Calculations on a sulfur-on-selenium substitution (site 2 of 3) in monoclinic Pd₃NiSe₈ (C2/m, no. 12) (substituted fraction x = 1/24) with r2SCAN+rVV10 yield a density of states within about 0.4 eV of the Fermi energy of 0.385 states/eV per atom.
Calculations on a tin-on-indium substitution in cubic DyCu₄In (F4̄3m, no. 216) (substituted fraction x = 1/4) with PBEsol (remark: doubtful: the cells may be in different spin or electronic states, so their differences needn't come from the stated change) yield a density of states within about 0.4 eV of the Fermi energy of 0.884 states/eV per atom, an electron spin polarization in an energy window around EF of -82.22 %, a total spin moment per cell of 19.08 μB and a largest local magnetic moment (spin contribution) of 4.690 μB.
With LDA, we obtain for the neutral boron interstitial in tetragonal YCu₆Ge₂ (P4/mmm, no. 123) (simulation box of 36 atoms) a density of states within about 0.4 eV of the Fermi energy of 0.322 states/eV per atom.
Calculations on orthorhombic BaMg₆Ag₂Au₂ (Amm2, no. 38) with LDA yield a density of states within about 0.4 eV of the Fermi energy of 0.505 states/eV per atom.